DFT results

Formula & Space group & System & Method & Remark & Result \\
\hline
Ba3Sc2ZrO9 & P-3m1, #164 & ε_biax = +4.5% in the (11-20) plane, all other strains zero & r2SCAN & - & mean distance to the nearest neighbour 2.306 Å; shortest distance from Sc to its first shell of neighbours 2.143 Å; longest distance from Sc to its first shell of neighbours 2.229 Å \\
LaCoSi & I41md & on the lattice of LaPdSi & r2SCAN & - & density of states within about 0.2 eV of the Fermi level 1.024 states/eV per atom \\
HfScB4 & P6/mmm & 2 + 2 superlattice & r2SCAN & - & density of states within about 0.4 eV of the Fermi level 0.189 states/eV per atom \\
HfTiNbGa & Cmm2, #35 & - & PBEsol+DMFT & - & largest lasting moment of a d shell in the paramagnet 0.162 μB; largest instantaneous moment of a d shell 1.746 μB; mass enhancement of the quasiparticles 1.112 \\
ZrNbGe2Sb2 & P4mm, #99 & - & rSCAN & - & volume 20 Å³/atom \\
Mg4MoTeO10 & Amm2, #38 & - & MACE-MPA-0 (machine-learned potential) & doubtful: the cell and its end members may not have kept one structure & energy of mixing from Mg2TeO5 and Mg2MoO5 in the Cmcm structure 9.394 meV/atom \\
FrFeF6 & R-3, #148 & - & HISS & - & net moment 0.4 μB/atom \\
Na2AcLuSe4 & P2/m & - & r²SCAN+SOC & - & volume 28 Å³/atom \\
ordered V2In0.5Al0.5C & P-6m2, #187 & - & MACE-MPA-0 (machine-learned potential) & - & volume 13 Å³/atom \\
Sc3Pd2Ni & P4/mmm & -2% uniaxial strain along [110] & OFR2 & - & volume 17 Å³/atom \\
ordered Hf0.5Zr0.5Mo & P4/mmm, #123 & - & PBEsol & without LO-TO splitting & top optical phonon 206 cm-1 \\
CaLi2AlS4 & I-42m, #121 & - & r2SCAN & - & density of states within about 0.2 eV of the Fermi level 0.813 states/eV per atom \\
ordered Rb0.25K0.5Na0.25Cl & P2/m, #10 & - & LDA & - & hole mass (harmonic mean over directions) 1.290 m_e \\
ordered Ge0.25Si0.75 & P3m1, #156 & (0001)-plane biaxial strain: -1.2% & r2SCAN & - & strain normal to the (0001) plane 0.364 % \\
CsGaSe2 & C2/c, #15 & - & HSE06 & doubtful & mean electron mass 0.28 m_e \\
TlVOBr3Cl & P1, #1 & - & DD-PBE0+SOC & - & theoretical smallest direct gap 1.256 eV \\